DFT results

L11 NiCu [R-3m], neutral interstitial boron, Cu-rich case, periodic cell with 32 atoms / PET-OMat-S (machine-learned potential) / formation energy 0.5 eV
HfZr [P-6m2], neutral vacancy on the hafnium sublattice, Zr-rich case, periodic cell with 36 atoms / PBEsol / formation energy 2.3 eV
Pb2MoWO8 [I-4], neutral vacancy on the lead sublattice (site 1 of 2), vs. pure elements, 24 atoms/cell / PBEsol / formation energy 5.2 eV
TaMoSe2Te2 [P-6m2], neutral native tellurium interstitial, vs. pure elements, 24 atoms/cell / r²SCAN+rVV10 (remark: doubtful: it includes the strain energy of another functional's geometry) / formation energy 3.1 eV
Si6C5Ge [P31m], neutral vacancy on the carbon sublattice (site 2 of 2), vs. pure elements, 36 atoms/cell / PET-OMAD-S (machine-learned potential) / formation energy 2.7 eV
CaCd3 [Pm-3m], neutral vacancy on the cadmium sublattice, Cd-rich case, periodic cell with 32 atoms / PBEsol / formation energy 0.6 eV
W3MoSi8 [P2/m], neutral vacancy on the silicon sublattice (site 1 of 4), vs. pure elements, 24 atoms/cell / PBE (remark: doubtful: it includes the strain energy of another functional's geometry) / formation energy 2.6 eV
NbSeTe [P3m1], neutral Se vacancy (site 3 of 4), 36-atom cell, from the pure elements / rev-vdW-DF2 (remark: doubtful: it includes the strain energy of another functional's geometry) / formation energy 2.6 eV